Computed values

[HISS] C (Fd-3m), Pt on C's site, net spin 2 μB at charge 0 and 3 μB at charge -1, in a metastable form at charge 0 (remark: such values missed their lab check): emission width at 0 K (electron capture at charge 0) = 0.20 eV, emission width at 0 K (hole capture at charge -1) = 0.22 eV
[HISS] α-quartz SiO2 (P3221), Mg on Si's site next to a vacancy of O, net spin 1 μB at charge +1 and 0 μB at charge 0 (remark: such values missed their lab check): emission width at 0 K (electron capture at charge +1) = 0.72 eV
[HISS] HZO (No. 7), Hf-site Sb (Sb_Hf), total magnetic moment 0 μB for q = -3 and 1 μB for q = -4, metastable configuration at q = -4 (remark: one charge is never the lowest (negative U); the same atoms are lower as another defect; the host also self-traps holes; such values missed their lab check): emission width at 0 K (hole capture at charge -4) = 0.55 eV
[HISS] alpha-aluminum oxide, complex formed by Al-site Ga and a vacancy on the O sublattice (Ga_Al–V_O), total magnetic moment 0 μB for q = +2 and 1 μB for q = +1, metastable configuration at q = +2 (remark: one charge is never the lowest (negative U); such values missed their lab check): emission width at 0 K (electron capture at charge +2) = 0.69 eV, emission width at 0 K (hole capture at charge +1) = 0.70 eV
[r²SCAN] m-hafnia, complex formed by Hf-site W and a vacancy on the O sublattice (W_Hf–V_O), O site with 3 Hf at avg. 2.08 Å, spin moment 2 μB for charge +2 and 1 μB for charge +1, metastable state at charges +2 and +1 (remark: the host also self-traps holes; such values missed their lab check): emission width at 0 K (hole capture at charge +1) = 0.46 eV
[HISS] 3C-SiC (F-43m), W on Si's site, net spin 1 μB at charge +1 and 2 μB at charge 0 (remark: such values missed their lab check): emission width at 0 K (hole capture at charge 0) = 0.42 eV
[DD-r2SCAN] beta-Ga2O3 (C2/m), Ca on Ga's site next to a vacancy of O, on the O site with 3 Ga neighbours at a mean 1.91 Å and the Ga site with 6 O neighbours at a mean 2.00 Å, net spin 0 μB at charge +1 and 1 μB at charge 0 (remark: one charge is never the lowest (negative U); one vibration describes it poorly; the host also self-traps holes; such values missed their lab check): emission width at 0 K (hole capture at charge 0) = 0.50 eV
[HSE] wurtzite AlN (P63mc), Cl on N's site, net spin 1 μB at charge +1 and 0 μB at charge 0, in a metastable form at charge 0 (remark: such values missed their lab check): emission width at 0 K (hole capture at charge 0) = 0.68 eV